DFT results

compound, symmetry, system, theory, remark, surface energy [J/m²]
NbW2Mo8, C2/m, "(001) surface, 11.9 Å film", DFT (PBEsol), -, 3.60
Cs2SnZn2Te4, "C2/m, no. 12", "(0 1 0) surface plane, d_slab = 6.7 Å", PET-MAD-S 1.6 (machine-learned potential), -, 0.31
CoNi2Zn, "R-3m, no. 166", "(11-20) surface plane, d_slab = 6.3 Å", MACE-MPA-0 (machine-learned potential), -, 2.01
La2NiGa6, "Fm-3m, no. 225", "(1 1 1) surface plane, d_slab = 15.3 Å", DFT (PBEsol), -, 1.23
AgInBi, "Immm, no. 71", "(0 0 1) surface plane, d_slab = 17.6 Å", DFT (PBEsol), -, 0.73
hexagonal La2O3, P-3m1, "(10-11) surface, 11.8 Å film", HSE06 hybrid DFT, -, 1.18
RuAl2, "Fddd, no. 70", "(1 0 0) surface plane, d_slab = 10.6 Å", HSE12, doubtful: it includes the strain energy of another functional's geometry, 2.79
Mg4Ag3, I4/mmm, "(100) surface, 5.0 Å film", r2SCAN meta-GGA, -, 1.07